Simulation summary

## Au3Sb2, (0001) film, about 8 Å thick, with Ni for the outermost Au
PBEsol results
mean nearest-neighbour distance: 2.543 Å
thickness between the outermost atoms: 5.712 Å
shortest interatomic distance between a substituted site and the remainder of the film: 2.460 Å

## NiCuSrF6 (space group C2, #5)
r2SCAN+rVV10 results
net spin moment: 0.33 μ_B/atom

## L12 Ir3Nb, Fe_{Nb} defect, 1 in 8
r2SCAN+rVV10 results
substitutional energy: 2.31 eV

## NiNaO2 (space group Pmmn, #59), (1 0 0) surface, 5.6 Å film
r2SCAN results
maximum local spin moment: 1.522 μ_B

## Mg2GeSi2O8 (space group C2/m, #12)
WC results
remark: doubtful: it includes the strain energy of another functional's geometry
formation energy from the elements: -2.51 eV/atom

## Mn12La (space group I4/mmm, #139)
MACE-MPA-0 (machine-learned potential) results
C44: 74.74 GPa
ν (Hill average): 0.249

## CoSrGe2 (space group R-3m, #166)
HSE06 results
computed VBM–CBM gap: 0.00 eV

## Fe7B3 (space group P6_3mc, #186), B_{Fe} (q = 0) defect (site 1 of 3), 40-atom cell, Fe-rich
OFR2 results
remark: doubtful: it includes the strain energy of another functional's geometry
E_f: 2.96 eV

## Zn6Cu5Pd (space group Cmmm, #65), C_{i} (q = 0) defect, 36-atom cell, from the pure elements
r2SCAN results
E_f: 2.83 eV

## Ga5CoU (space group P4/mmm, #123), U_{Co} (q = 0) defect, 28-atom cell
PBEsol results
remark: doubtful
average nearest-neighbor outward relaxation at the defect site: 0.193 Å
largest displacement of a host atom: 0.384 Å

## TlRbClBr (space group P4/mmm, #123), Rb_{i} (q = 0) defect, 32-atom cell
r2SCAN results
largest displacement of a host atom: 1.124 Å

## Co2NbMg (space group Fm-3m, #225), (1 1 0) surface, 4.2 Å film
r2SCAN+rVV10 results
N(E) within ~0.2 eV of E_F: 0.922 states/eV per atom
spin polarisation of the electronic states near the Fermi level: -39.77 %
maximum local spin moment: 1.130 μ_B

## rutile-type RuO2, (1 0 0) surface, 4.5 Å film
LDA results
remark: doubtful: it includes the strain energy of another functional's geometry
γ_surf: 2.05 J m⁻²

## Nb2PdSe6 (space group C2/m, #12), Pd_{Se} (q = 0) defect (site 1 of 3), 45-atom cell
LDA results
N(E) within ~0.4 eV of E_F: 0.261 states/eV per atom

## VHf4S9Te (space group P3m1, #156), v_{S} (q = 0) defect (site 2 of 9), 45-atom cell, from the pure elements
rVV10 results
E_f: 4.12 eV

## Fe5As (space group Cmmm, #65), (0 1 0) surface, 5.9 Å film
BEEF-vdW results
net spin moment: 1.88 μ_B/atom